{"compound": "Ba5In4Se7Te4", "space_group": "Imm2, orthorhombic", "method": "r²SCAN+rVV10", "dE_g/dP [meV/GPa]": 2.8, "calculated hydrostatic deformation potential of the gap (dE_g/dlnV) [eV]": -0.09, "calculated logarithmic volume derivative of the minimum direct bandgap [eV]": -0.10, "inverse volume compressibility [GPa]": 32.6}
{"compound": "BaDy2CuO5", "space_group": "Pnma", "method": "r2SCAN", "average electron effective mass [m_0]": 14.00}
{"compound": "IrLa3O7", "space_group": "Cmcm, orthorhombic", "method": "r2SCAN", "⟨V_Bader⟩(La) [Å³]": 18.1, "⟨V_Bader⟩(Ir) [Å³]": 11.6, "⟨V_Bader⟩(O) [Å³]": 13.4}
{"compound": "C14H12F3NO4", "space_group": "P-1, triclinic", "method": "r²SCAN+rVV10", "NN C–H separation [Å]": 1.08, "NN C–O separation [Å]": 1.22, "NN C–N separation [Å]": 1.31, "NN C–F separation [Å]": 1.34, "closest C–C contact distance [Å]": 1.37}